Computed values

[rev-vdW-DF2//r²SCAN+rVV10] H/Ge(100)-(2×1) with H-Ge-Ge-H dimers, etch step (*Ge)2(*GeH)GeBr + HF(g) → (*Ge)2GeBrF + *GeH2 (HF breaking the Ge-Ge dimer bond), cell area 1.28 nm² (remark: not checked against measurements): binding energy of the reactant to the surface (negative if bound) = -0.33 eV, relative energy of the product (separated reactants = 0) = -0.30 eV
[HSE06-D3(BJ)//r²SCAN+rVV10 with a ωB97M-V cluster correction] Si(100)-(2×1), with one H on each dimer atom, reaction Si-H* + GaMe3 → Si-Me* + GaHMe2 (ligand's swap with surface hydrogen), 1.18 nm² cell (remark: not checked against measurements): initial-state adsorption energy ΔE_ads (negative if energetically favourable) = -0.48 eV, reaction energy from separated reactants to separated products = -0.10 eV, ΔE (separated reactants → adsorbed products, before desorption) = -0.61 eV, ΔE for desorption of the volatile product = 0.51 eV
[rev-vdW-DF2//r²SCAN+rVV10] β-Si3N4(0001) surface with 6.0 F atoms and 6.0 NH groups per nm², etch step (*N)2SiF2 + H(g) → (*N)SiF2• + *NH (H• breaking the Si-N back bond, from the N side; once the site has reacted with 1 HF; the site also has a dative bond to *NH2), cell area 1.50 nm² (remark: not checked against measurements): binding energy of the reactant to the surface (negative if bound) = -0.06 eV, relative energy of the product (separated reactants = 0) = 0.46 eV, ΔEr for the best of the sites examined (separated reactants to product) = -0.21 eV
[HSE06-D3(BJ)//r²SCAN+rVV10 with a CCSD(T) cluster correction] fluorine-terminated diamond(100) (2×1), a single F on every dimer atom, etch step (*C)2(*CF)CF + F(g) → (*C)2CF2 + *CF• (F• breaking the C-C dimer bond), 1.01 nm² supercell (remark: not checked against measurements): initial-state adsorption energy E_ads (negative values indicate binding) = 0.02 eV, energy of reaction, separated reactants to product = 1.63 eV
[HSE06-D3(BJ)//r²SCAN+rVV10] low-cristobalite SiO2(101) carrying 4.9 single (Q³) SiOH groups per 100 Å², reaction O-SiH2(NHtBu)* + H2O2 → O-SiH(NHtBu)(OH)* + H2O (oxidant's insertion; following O-H* + SiH2(NHtBu)2 → O-SiH2(NHtBu)* + tBuNH2; the grafted Si is bonded to one O of the surface), cell area 1.63 nm² (remark: not checked against measurements): initial-state adsorption energy ΔE_ads (negative if energetically favourable) = -0.74 eV, reaction energy from separated reactants to separated products = -4.72 eV, reaction energy at the best site found, after byproduct desorption and relative to the separated reactants = -4.91 eV, ΔE (separated reactants → adsorbed products, before desorption) = -5.46 eV, ΔE for desorption of the volatile product = 0.74 eV
[rev-vdW-DF2//r²SCAN+rVV10] a-Al2O3 surface, OH coverage 7.2 nm⁻², reaction O-H* + WF6 → O-WF5* + HF (first ligand exchange), 1.11 nm² supercell (remark: not checked against measurements; one patch of a glass that a learned potential made; other bonds change too): binding energy before reaction (negative if bound) = -1.00 eV, reaction energy from separated reactants to separated products = -0.64 eV, reaction energy ΔE, separated reactants → adsorbed products (before desorption) = -1.21 eV, energy cost of desorbing the gaseous product from the surface = 0.57 eV
[RPBE//r²SCAN+rVV10] bare β-Ga2O3(010) slab, etch step Cl2(g) → Cl (on 1 O) + Cl (on 2 Ga), with the surface's O-Ga formed (Cl2 breaking its Cl-Cl bond), cell area 1.37 nm² (remark: not checked against measurements; the surface is metastable, as it has a lower form): binding energy of the reactant to the surface (negative if bound) = -0.18 eV, relative energy of the product (separated reactants = 0) = -0.60 eV
[ωB97M-V//r²SCAN+rVV10] fluorinated m-ZrO2(-111) with 18.0 F/nm², ligand transfer F* + AlCl(CH3)2 → CH3* + AlFCl(CH3), which hands CH3 to a top Zr atom (originally bonded to 5 F and 3 O; already with 2 CH3 in place of as many F), 1.33 nm² supercell (remark: not checked against measurements; the starting surface has a lower form; the surface is metastable, as it has a lower form): initial-state adsorption energy E_ads (negative values indicate binding) = -1.46 eV
[RPBE//r²SCAN+rVV10] (10-10) face of AlN with one F adsorbed on each topmost Al site and one H on each topmost N site, etch step *NH + HI(g) → I (on 1 Al) + *NH-H (HI splitting its H-I bond), cell area 0.93 nm² (remark: not checked against measurements): binding energy of the reactant to the surface (negative if bound) = 0.06 eV, relative energy of the product (separated reactants = 0) = 2.62 eV
[r²SCAN+rVV10] GaN(0001) with three F for every four top Ga atoms, ligand transfer F* + SiCl4 → Cl* + SiFCl3, which hands Cl to a top Ga atom (originally bonded to 3 N and 3 F), 1.40 nm² supercell (remark: not checked against measurements; the polar slab has an unscreened field): initial-state adsorption energy E_ads (negative values indicate binding) = -0.99 eV, ΔE (separated reactants → separated products, most stable surface structure found) = -0.99 eV
[ωB97M-V//r²SCAN+rVV10] GaAs(100)-(2×2), ending in As dimers with one H each, etch step *AsH + HI(g) → I (on 2 Ga) + *AsH-H (HI splitting its H-I bond), 1.28 nm² supercell (remark: not checked against measurements): initial-state adsorption energy E_ads (negative values indicate binding) = -0.30 eV, energy of reaction, separated reactants to product = -0.99 eV
[RPBE//r²SCAN+rVV10] Si0.5Ge0.5 (100) with each dimer carrying OH on its Si atom and H on its Ge atom, alternating from one side of the row to the other, reaction O-H* + SiH3(NiPr2) → O-SiH3* + HNiPr2 (first ligand exchange), 1.22 nm² supercell (remark: not checked against measurements; one random arrangement of the alloy): binding energy before reaction (negative if bound) = 0.38 eV, reaction energy from separated reactants to separated products = -0.70 eV, reaction energy ΔE, separated reactants → adsorbed products (before desorption) = -0.32 eV, energy cost of desorbing the gaseous product from the surface = -0.38 eV
[ωB97M-V//r²SCAN+rVV10] fluorinated bixbyite Y2O3(111), with 3.1 F per nm², ligand transfer F* + TiCl4 → Cl* + TiFCl3, which hands Cl to a top Y atom (originally bonded to 3 O and 3 F), 1.94 nm² cell (remark: not checked against measurements; the reagent may bind far more strongly at the surface's O): initial-state adsorption energy E_ads (negative values indicate binding) = -2.72 eV
[rev-vdW-DF2//r²SCAN+rVV10] pristine (001) facet of anatase TiO2, etch step COF2(g) → COF (on 1 O and 1 Ti) + F (on 1 Ti) (COF2 breaking its C-F bond), 1.28 nm² supercell (remark: not checked against measurements; the adsorbed state is a chemically bound adduct; the path starts from an adduct; the surface is metastable, as it has a lower form): initial-state adsorption energy E_ads (negative values indicate binding) = -2.17 eV
[HSE06-D3(BJ)//r²SCAN+rVV10] otherwise H-passivated 3C-SiC(001)-2×1, reaction SiCl3CH3(g) → SiCl2CH3* + Cl* (dissociative adsorption) at the two atoms of one dimer (bare Si and bare Si), 1.52 nm² supercell (remark: not checked against measurements): binding energy before reaction (negative if bound) = -0.79 eV, product energy referenced to the separated reactants = -3.23 eV